DFT results

SrPd3In2 (P63/mmc) by r2SCAN -> interband contribution to ε_2 at 0.5 eV 73, interband contribution to ε_2 at 0.75 eV 24, interband contribution to ε_2 at 1 eV 14, interband contribution to ε_2 at 1.25 eV 9.6, interband contribution to ε_2 at 1.5 eV 8.6, interband contribution to ε_2 at 2 eV 6.5
TlCaLaBr6 (P-31c) by r2SCAN+rVV10 -> energy above the hull (EAH) 67 meV/atom, cohesive energy per atom 3.91 eV per atom, density 4.27 g/cm^3, SOC-corrected formation energy -1.925 eV per atom
Bi4Te7V (P-3m1) by r2SCAN+rVV10 -> average volume per atom 33.0 Å³ per atom
CuO4PTl (C2/c) by r2SCAN -> nearest-neighbour P–O distance 1.51 Å, nearest-neighbour Cu–O distance 1.91 Å, nearest-neighbour Tl–O distance 2.59 Å
Cu2Fe3PdO8 (R-3m) by r2SCAN+U -> average volume per atom 10.9 Å³ per atom
Ag6AmF12 (P-1) by r2SCAN -> mean atoms-in-molecules (AIM) charge on Ag 0.98 e, mean atoms-in-molecules (AIM) charge on Am 2.58 e, mean atoms-in-molecules (AIM) charge on F -0.70 e
Rb2GdInO4 (P-3m1) by r2SCAN -> average spin moment per Gd atom including induced moments 7 Bohr magnetons
ScZn3 (Cmcm) by r2SCAN -> reflectivity at 450 nm 53 %, reflectivity at 550 nm 59 %, reflectivity at 633 nm 59 %, reflectivity at 650 nm 59 %